Simulation summary

Compound, Symmetry, Theory, Result
zirconium aluminum antimonide (Zr₅Al₂Sb), #140, r2SCAN meta-GGA, average partial charge on zirconium by Bader partitioning 0.87 e; average partial charge on aluminum by Bader partitioning -1.24 e; average partial charge on antimony by Bader partitioning -1.83 e
Sc₆BiP₂Se₃, #12, r2SCAN meta-GGA, average partial charge on scandium by Bader partitioning 1.63 e; average partial charge on bismuth by Bader partitioning -1.47 e; average partial charge on phosphorus by Bader partitioning -1.98 e; average partial charge on selenium by Bader partitioning -1.45 e